{"formula": "Sc5Zr2S8", "sg": "I4/mmm", "xc": "r2SCAN+rVV10", "magnetization M [Bohr magnetons per atom]": 0.00}
{"formula": "HfMnZn2", "sg": "I4/mmm", "xc": "r2SCAN", "formation enthalpy [eV per atom]": -0.08}
{"formula": "CrVSiO5", "sg": "C2/c", "xc": "HSE06", "average altermagnetic splitting ⟨ΔE⟩ from HSE06 [eV]": 0.072}
{"formula": "CoInSn2", "sg": "P-3m1", "xc": "r2SCAN", "theoretical density [g/cm3]": 8.00, "energy relative to competing phases [meV atom⁻¹]": 53, "cohesive energy (E_coh) [eV per atom]": 3.36, "density of states at the Fermi energy [per eV per atom]": 0.56}
{"formula": "Tm4Se3S3", "sg": "I213", "xc": "r2SCAN", "theoretical density [g/cm3]": 6.46, "energy relative to competing phases [meV atom⁻¹]": 30}
{"formula": "nickel tellurite", "sg": "R-3", "case": "start: HSE06", "xc": "spin-polarised G0W0 from HSE06 (with r2SCAN+U's spin-orbit coupling added)", "fundamental gap from one-shot GW on top of HSE06 including spin–orbit effects [eV]": 4.97, "CBM spin splitting (G0W0+SOC, HSE06 starting point) [eV]": 0.00, "HSE06+G0W0+SOC energy of the lowest empty d level relative to the conduction band minimum [eV]": 0.49}
{"formula": "Sb3Te7", "sg": "R-3m", "xc": "r2SCAN+rVV10", "atomic volume [A^3/atom]": 32.3}
{"formula": "ScMnNi", "sg": "Imma", "xc": "r2SCAN", "maximum atomic magnetic moment μ_max [Bohr magnetons]": 3.29, "saturation magnetization [T]": 0.78, "modulus of the electron spin polarization P(E_F) [%]": 38, "FM stabilisation energy against the most favourable competing order [meV per magnetic atom]": 37}
{"formula": "Ga8Si", "sg": "P2/c", "xc": "r2SCAN", "formation enthalpy [eV per atom]": 0.03}
{"formula": "RbTlGe2Te3", "sg": "P213", "xc": "r2SCAN+rVV10", "formation enthalpy [eV per atom]": -0.35}
{"formula": "Ir2MnGa", "sg": "P4/mmm", "xc": "PBEsol", "formation enthalpy [eV per atom]": -0.29}
{"formula": "GeV2Se5", "sg": "P21/m", "xc": "r2SCAN+rVV10", "remark": "the magnetic order is undecided", "magnetization M [Bohr magnetons per atom]": 0.32}